- pristine wurtzite ZnO(10-10), etch step *OH + *OH → *O + H2O(g) (H2O forming from OH and a neighbouring OH; once the site has reacted with 2 HF), cell area 1.34 nm²: HSE06-D3(BJ)//r2SCAN+rVV10 (remark: the initial surface may have a lower form) calculated E_gap (thin slab, incl. surface states, before reaction) 2.53 eV, pre-reaction highest occupied energy level of the slab with respect to vacuum -7.05 eV, slab LUMO energy vs. vacuum before the reaction step -4.51 eV
- O-precovered Ru(0001) (5.9 O per nm²) with adsorbed HCO, supercell area of 1.02 nm²: rev-vdW-DF2 shortest interfacial C–Ru bond, adsorbate C to surface Ru 2.14 Å, shortest interfacial O–Ru bond, adsorbate O to surface Ru 2.07 Å, internal C-H bond length of the adsorbate 1.11 Å, internal C-O bond length of the adsorbate 1.29 Å
- β-SiC, point defect Mn(Si), 3C polytype, charge 0, spin 3/2, about Cs symmetry, nucleus: Mn with 4 C at 1.97 to 1.99 Å, part of the defect and with the most spin: PBEsol on HSE06 geometries (remark: transition-metal guests' couplings missed their lab check; the orbital term is left out, and may be large) A_iso(⁵⁵Mn) -60.9 MHz, dipolar part T of the ⁵⁵Mn hyperfine interaction (A∥ = a_iso + 2T) 16.2 MHz
- hydroxylated MgO(111) (13.1 bridging OH nm⁻²), etch step *Mg + *OH + HF(g) → *Mg-F + H2O(g) (HF turning OH into H2O), cell area 0.91 nm²: r2SCAN+rVV10 (remark: not checked against measurements) reactant adsorption energy (negative if bound) -0.90 eV, net energy change from isolated reactants to isolated products -0.94 eV, reaction energy before product desorption (relative to isolated reactants) -1.57 eV, desorption energy E_des of the volatile product 0.63 eV
- AlN(10-10), with one OH on each top Al and one H on each top N, band of the bend of NH bonded to three Al (the higher in wavenumber of 2 such; one mode per cell) at the reacting site after the step O-H* + HfCl4 → O-HfCl3* + HCl, 0.9 nm² cell: HSE06-D3(BJ) (remark: not checked against measurements; this method's intensities are noisy here, and weak ones by twofold or more; the product may have lower forms) IR intensity per cell with the field normal to the surface 0.0 km/mol
- a free-standing (011) film of 10 cation layers cut from polar orthorhombic (Pca21) ZrO2, polar axis c, bare: r2SCAN+rVV10 (remark: not checked against measurements; it may have no barrier to the lower form; only metastable) bulk-normalized polar displacement at the slab center (component along the bulk polarization) 63 %, magnitude of the in-plane cation–anion polar displacement at the film center 0.193 Å, cation off-centering with respect to the anion sublattice in the middle of the film, toward the positive face 0.066 Å
- a-InGaZnO (In:Ga:Zn = 1:3:6), Ga atom (with a share of the trapped electrons; neighbours O at 1.88, 1.89 and 1.96 Å; nearest metal Ga at 2.39 Å; 1.73 Å from the defect) at an O vacancy with one H 3.7 Å away (charge -1; as H on metal; the missing O was bonded to 1 Ga and 3 Zn; the metals nearest to the vacant site are Ga at 1.3 Å, Ga at 1.7 Å, Zn at 2.3 Å, Zn at 3.3 Å and Zn at 3.4 Å): DFT-r2SCAN (remark: a learned potential made the glass; metals trap two of the electrons, and in HSE06 such forms are almost never as stable as charge +1) s-electron gain inside the atomic sphere vs. the same atom with no defect 0.11
- W(100) without adsorbates, one impact of a neutral 25 eV He atom, at normal incidence, lateral offsets 0.90 Å from W at the top and 1.31 Å from W 1.5 Å down from the top, surface at 0 K: RPBE on r2SCAN geometries (remark: not checked against measurements; one trajectory, not a mean) lasting energy change of the relaxed slab holding the He and whatever left it, at rest, relative to the untouched slab and the free projectile 6.52 eV